DFT results

crystal, symmetry, system, functional, remark, result, experimental value
Ca8Sr3Ba3, P-1, "neutral strontium vacancy defect (next to 4 Ba, 6 Ca and 2 Sr), 28-atom cell", HSE06, -, density of states within about 0.4 eV of the Fermi level 1.062 states/eV per atom, -
ZrMoSeTe3, P3m1, "neutral Zr vacancy, 24-atom cell", r²SCAN+rVV10, -, mean outward shift of the defect site's first shell of neighbours 0.101 Å; largest shift of a host atom 1.529 Å, -
AmI2, P21/c, "(001) slab, 15.2 Å film", HISS, -, electron affinity 2.27 eV, -
Zn3LaMg2, P6/mmm, "magnesium-site cadmium, 1 in 12", vdW-DF-C09, -, density of states within about 0.4 eV of the Fermi level 0.445 states/eV per atom, -
MgBaO2, Pnma, "(001) slab, 18.0 Å film", HISS+SOC, -, calculated smallest direct gap 4.961 eV, -
Mo2S2SeTe, Pm, -, rVV10, -, mean electron effective mass 0.71 m_e, -
Al2CuAg3, -, "slab model of the (110) surface, about 9 Å thick (on the ordered crystal's own axes), with Ir for the outermost Ag", BEEF-vdW, -, work function 4.82 eV, -
FeSr2O3, Immm, "(010) slab, 7.6 Å film", r2SCAN, -, mean distance to the nearest neighbour 2.123 Å; distance between the film's outermost nuclei 6.176 Å; shortest distance between two atoms 1.874 Å, -
HfTi2C, Cmmm, "(100) surface, 6.9 Å film", BLYP, -, density of states within about 0.2 eV of the Fermi level 1.110 states/eV per atom, -
GaB2P2Sb, P3m1, "phosphorus-site silicon (next to 3 B and 1 Ga), 1 in 8", r2SCAN, -, calculated widest gap near the Fermi level 0.408 eV; calculated gap between filled and empty levels 0.000 eV, -
Au5ScY4, P4/mmm, "(110) slab, 7.4 Å film", HSE06, -, density of states within about 0.2 eV of the Fermi level 0.702 states/eV per atom, -
Nb2Se3Te, P-6m2, -, optB88-vdW, -, density of states within about 0.4 eV of the Fermi level 0.799 states/eV per atom, -
ScPdSi, Pnma, "(001) surface, 3.7 Å film", r2SCAN, -, density of states within about 0.2 eV of the Fermi level 0.732 states/eV per atom, -
Nb2TiSi6, C222, -, PBEsol, -, formation energy -0.67 eV/atom, -
SnPdSe4, C2/m, "two-dimensional crystal, 2 layers", HSE06+D3, -, mean distance to the nearest neighbour 2.536 Å; height between the outermost atoms 8.713 Å; mean spacing of the layers 5.728 Å, -
ZnHg2CdTe4, P-42m, "zinc-site magnesium, 1 in 4", PBEsol, -, substitution energy -0.84 eV, -
GaZnMn2, Fm-3m, -, LDA, -, calculated band gap 0.00 eV, -
GaSb, R-3m, "(10-11) surface, 11.1 Å film", r²SCAN+SOC, doubtful: it includes the strain energy of another functional's geometry, surface energy 0.95 J/m2, -
Al6Pd4Ca, P-6m2, "palladium-site platinum (9-fold site), 1 in 12", PBEsol, -, density of states within about 0.4 eV of the Fermi level 0.356 states/eV per atom, -
In5NP4, R3m, -, PET-MAD-S 1.6+D3(BJ) (machine-learned potential), -, bulk modulus 75 GPa, -
Ga4SiO8, C2/m, "(001) slab, 15.1 Å film", r2SCAN, -, electron affinity 5.15 eV, -
PtS, P42/mmc, "B substituting for Pt, 1 in 16", HISS, -, calculated widest gap near the Fermi level 0.828 eV; calculated gap between filled and empty levels 0.828 eV; net spin moment of the cell 1 μB; largest spin moment on one atom 0.438 μB, "undoped PtS (P42/mmc): optical gap 0.8 eV (300 K, direct)"
Cu2P, -, "slab model of the (111) surface, about 12 Å thick, with Ir for the outermost Cu", PBEsol, -, work function 5.20 eV, -
SnSiGe2, Pmc21, "tin-site antimony (site 1 of 2), 1 in 8", r2SCAN, -, lattice constant a 4.136 Å; lattice constant b 8.319 Å; lattice constant c 11.61 Å; mean distance from the doped site to its 4 nearest neighbours 2.686 Å; change in volume per atom 0.666 %, -
Ni7Fe5, C2/m, -, r2SCAN, -, longitudinal speed of sound in a polycrystal 5.724 km/s; transverse speed of sound in a polycrystal 2.748 km/s; elastic Debye temperature 412.3 K, -
Zn5Mg2STe6, R3m, "neutral magnesium vacancy defect (next to 1 S and 3 Te), 42-atom cell, from the pure elements", r2SCAN, -, formation energy 4.00 eV, -
CaSr4B3N6, Im-3m, "nitrogen-site oxygen, 1 in 12", r2SCAN, -, substitution energy -2.31 eV, -
SrZnSb2, P4/nmm, "K substituting for Sr, 1 in 8", PBEsol, -, substitution energy 1.53 eV, -
BaFe2C2, I4/mmm, "neutral Fe vacancy, 25-atom cell, from the pure elements", HSE06, doubtful: it includes the strain energy of another functional's geometry, formation energy 1.04 eV, -
Pt11W3, Pm, "neutral tungsten vacancy defect (site 2 of 2), 28-atom cell", r2SCAN, -, mean outward shift of the defect site's first shell of neighbours 0.018 Å; largest shift of a host atom 0.066 Å, -
Ag4Zn5, I4/mmm, "(100) surface, 12.4 Å film", r2SCAN, -, mean distance to the nearest neighbour 2.664 Å; distance between the film's outermost nuclei 11.01 Å; shortest distance between two atoms 2.597 Å, -
CrIr, Cmmm, -, HSE06, -, density of states within about 0.2 eV of the Fermi level 0.575 states/eV per atom; mean Fermi velocity 4.187 10⁵ m/s, -